compound & symmetry & case & theory & remark & result \\
\hline
ScHfGaGe$_3$ & Amm2 & - & GGA-PBEsol & - & compression modulus 104 GPa \\
CdZn4Te4S & Imm2 & - & DD-r2SCANH with spin-orbit coupling & - & calculated bandgap energy 2.1 eV \\
RhSb & Pnma & (210) surface & r²SCAN & - & γ$_{surf}$ 1.0 J/m^2 \\
TiNb$_2$C$_3$ & C2/m & dilute-limit F incorporation & r²SCAN & - & E$_{sol}$(F_C) -3.10 eV; enthalpy of solution of F substituting for C at the solubility limit 1.09 eV; change in supercell volume on replacing one carbon atom with fluorine 4.6 Å3 \\
SrCaB$_5$O$_9$Cl·H$_2$O & P1 & - & HSE06 with spin-orbit coupling where it matters, averaged at 300 K, over all directions & - & HSE06 mean hole effective mass m$_h$* 4.16 m0 \\
NaAgBi & P4/nmm & - & r2SCAN+rVV10 & - & net spin moment 0.0 μB/atom \\
Ca$_2$Ga$_3$Ge & Pmm2 & - & r2SCAN+rVV10 & - & formation energy -0.6 eV/atom \\
Sm$_2$Pd$_2$In & P4/mbm & - & r²SCAN & 4f moments left out & net spin moment 0.0 μB/atom \\
TlAlSiO4 & P21/c & (010) surface & r²SCAN & - & semilocal EA 3.16 eV; semilocal ionisation potential IP = E$_{vac}$ − E$_V$ 7.11 eV \\
Hf36Ni & P-3m1 & no spin & r²SCAN & - & ρ$_{calc}$ 13.11 g/cm^3; crystal binding energy relative to isolated atoms 6.28 eV/atom; density of states at the Fermi level 0.87 per eV per atom \\
TlLa(CO$_3$)$_2$ & C2/c & (11$\bar{1}$)-oriented surface & r2SCAN+rVV10 & perhaps lowered by a distortion & γ$_{surf}$ 0.5 J/m^2 \\
perovskite TlCrO$_3$ & - & - & r2SCAN+U+rVV10 & - & net spin moment 0.0 μB/atom \\
Hf4GaN2 & Cmcm & - & the RPA on the rivals' mixture (on r2SCAN's orbitals) & - & ΔE$_{RPA}$ relative to the competing phase mixture 55 meV atom⁻¹ \\
Ta$_4$SiC$_2$ & Cmcm & - & GGA-PBEsol & - & formation energy -0.6 eV/atom \\
LiSnCl$_3$ & R3c & - & HSE & - & calculated E$_g$^dir 4.65 eV; calculated energy gap including spin-orbit interaction 4.54 eV \\
PbGeO$_3$ & R$\bar{3}$ & - & HSE & - & calculated E$_g$^dir 4.09 eV \\